DFT results

| Crystal | Functional | Remark | Result |
|---|---|---|---|
| CaWO₄(001) [I4₁/a]/AlGa₃N₄(010) [Cm] [wurtzite (11-20)] interface | r2SCAN+rVV10 with HSE06 band edges | - | Ev(CaWO₄) - Ev(AlGa₃N₄) -1.59 eV; Ec(CaWO₄) - Ec(AlGa₃N₄) 0.26 eV |
| BaTiO₃(110) [P4mm]/AlGa₃N₄(010) [Cm] [wurtzite (11-20)] interface | r2SCAN+rVV10 with HSE06 band edges | - | Ev(BaTiO₃) - Ev(AlGa₃N₄) -2.00 eV; Ec(BaTiO₃) - Ec(AlGa₃N₄) -2.45 eV |
| Hg₀.₀₆₂₅Zn₀.₇₅Cd₀.₁₈₇₅S₀.₇₅Te₀.₂₅/Ge interface, pseudomorphic on GaAs(110) | HSE06 + SOC | this method failed a lab check: barrier for electrons | Ec(Ge) - Ec(Hg₀.₀₆₂₅Zn₀.₇₅Cd₀.₁₈₇₅S₀.₇₅Te₀.₂₅) 0.053 eV |
| BaNb₄O₆(001) [P4/mmm] contact on GaSb(110) [F4̄3m] | r2SCAN+rVV10 with HSE06 band edges | this method failed a lab check: a barrier's change between two metals on one substrate | n-type Schottky barrier height 0.03 eV; p-type Schottky barrier height 0.59 eV |